Calculated properties

crystal & space group & theory & remark & result \\
\hline
NaLiZnTe$_2$ & P3m1, no. 156 & PBEsol & - & C$_{13}$ 14.14 GPa; C$_{33}$ 40.30 GPa; C$_{44}$ 11.53 GPa; ν$_{VRH}$ 0.278; polycrystalline longitudinal elastic wave velocity v$_l$ 3.212 km/s; transverse elastic wave velocity in the polycrystal 1.782 km/s \\
Na$_2$Nb$_2$Se$_3$Te & P3m1, no. 156 & PBEsol & - & C$_{13}$ 33.63 GPa; C$_{33}$ 105.7 GPa; C$_{44}$ 33.03 GPa; ν$_{VRH}$ 0.241; polycrystalline longitudinal elastic wave velocity v$_l$ 4.431 km/s; transverse elastic wave velocity in the polycrystal 2.587 km/s \\
Pd$_5$Mn$_2$Sb & I4/mmm, no. 139 & PBEsol & not the ground state & C$_{13}$ 144.9 GPa; C$_{33}$ 202.8 GPa; C$_{44}$ 72.22 GPa; maximum local spin moment 3.823 μ_B; ν$_{VRH}$ 0.352; polycrystalline longitudinal elastic wave velocity v$_l$ 4.742 km/s \\
SrMoFeP$_2$ & I$\bar{4}$m2, no. 119 & r2SCAN & - & C$_{13}$ 59.03 GPa; C$_{33}$ 108.1 GPa; C$_{44}$ 26.69 GPa; maximum local spin moment 2.461 μ_B; ν$_{VRH}$ 0.313; polycrystalline longitudinal elastic wave velocity v$_l$ 5.071 km/s \\